DFT results

compound	symmetry	case	measured	method	calculated band gap [eV]
half-Heusler TiCoAs	F-43m	at 2.5 GPa	-	GW (G₀W₀@PBE)	1.54
SiGe2Sb4	P21/m	-	-	HSE	0.00
rhombohedral MnHf3NbTa	#160	-	-	r²SCAN	0.00
3R-molybdenum disulfide	#160	-	-	LDA	0.69
monoclinic GeSi2O6	#5	(010) biaxial strain, ε_∥ = +1.5%, ε_⊥ = 0	-	HSE06@PBE	6.22
GaAl4As4Sb	R3m	-	-	r²SCAN	0.52
rhombohedral H2TaNbO6	#146	-	-	HSE06@PBE	4.26
trigonal SnMgLi2Y2	#156	at the lattice parameters of Y2Ag2MgSn	-	LDA	0.00
tetragonal GeCdS2	#123	-	-	LDA	0.00
hexagonal mercury selenide	#186	at the lattice parameters of HgS	unstrained HgSe (F-43m): band gap 0.0 eV (zero-gap material)	HSEsol	0.00
NaPbI3	Pm-3m	-	-	BLYP	1.66
cubic boron nitride	-	(001) biaxial strain, ε_∥ = +2%, ε_⊥ = 0	unstrained BN (cubic, F-43m): band gap 6.4 eV	GFN1-xTB (tight binding)	9.05
orthorhombic Ir3Co	#47	-	-	GGA-PBE	0.00
trigonal Sn2AuPd	#164	-	-	GGA-PBE	0.00
tetragonal Al2Ga2B3As7	#119	-	-	LDA	0.65
Mg2TaSb3O12	Cmm2	-	-	HSE06@PBE	3.82